Calculated properties

1. Cd2 Se3 Zn1 [P3m1, No. 156], Ga substituting for Cd (Ga_Cd) (site 2 of 2), on 1 of 8 sublattice sites: r2SCAN cell length a 4.204 Å, c-axis lattice parameter 10.44 Å, ⟨d_NN⟩ (dopant site, 4-fold coordination) 2.492 Å, relative change in volume per atom -0.416 %